According to r2SCAN+rVV10, initially bare Si0.5Ge0.5(100), with buckled dimers (p(2×2)), after adsorbing 4.9 F per nm² (1.23 nm² slab cell) (remark: a rebuilt layer, which a real surface needn't reach; one random arrangement of the alloy) has a mean net atomic charge (Bader) of added F with 1 Si neighbors of -0.87 e and a mean F-Si bond distance for added F coordinated to 1 Si of 1.593 Å.
At the r2SCAN+rVV10 level, SiO₂(0001) (α-quartz, 9.7 geminal silanols per nm² as prepared) after adsorption of HF to a coverage of 5.6 per nm² (1.44 nm² slab cell) shows a mean net atomic charge (Bader) of added H with 1 O neighbors of 0.63 e and a mean H-O bond distance for added H coordinated to 1 O of 0.985 Å.
At the r2SCAN+rVV10 level, H-terminated Si(110) (one H per top Si atom) with 9.6 H per nm² replaced by F (1.25 nm² slab cell) shows a mean net atomic charge (Bader) of added F with 1 Si neighbors of -0.86 e and a mean F-Si bond distance for added F coordinated to 1 Si of 1.603 Å.
At the r2SCAN+rVV10 level, hydroxylated α-Al2O3(0001), with 15.3 bridging OH per nm², after adsorbing 5.8 HF per nm² (1.37 nm² cell) (remark: a rebuilt layer, which a real surface needn't reach) shows a mean net atomic charge (Bader) of added H with 1 O neighbors of 0.61 e and a mean H-O bond distance for added H coordinated to 1 O of 0.972 Å.
According to r2SCAN+rVV10, amorphous HfO₂ with F (rearranged, 2.5 O replaced per nm², 2 F added per O removed) (1.20 nm² slab cell) (remark: a rebuilt layer, which a real surface needn't reach; one patch of a glass that a learned potential made; the slab may be too thin) has a mean net atomic charge (Bader) of added F with 2 Hf neighbors of -0.77 e and a mean F-Hf bond distance for added F coordinated to 2 Hf of 2.131 Å.
According to r2SCAN+rVV10, O-covered Al(111) at a coverage of 7.3 O atoms/nm², starting from the clean surface (0.83 nm² slab cell) has a mean q_Bader of added O (fcc hollow, bonded to 3 Al) of -1.81 e and a mean O–Al bond distance for O adsorbed in an fcc hollow and coordinated to 3 Al of 1.815 Å.
According to r2SCAN+rVV10, initially bare Cu(100), after adsorbing 3.9 O per nm² (1.01 nm² cell) has a mean net atomic charge (Bader) of added O with 4 Cu neighbors of -1.07 e and a mean O-Cu bond distance for added O coordinated to 4 Cu of 1.960 Å.